rev-vdW-DF2 gives Rh(111) bearing an EtCp adlayer (supercell area of 1.57 nm²) (remark: a forced packing, past saturation) a work function at a coverage of 3.8 per nm² of 3.76 eV and a Bader net charge per adsorbed species (mean) at 3.8/nm² of -0.24 e.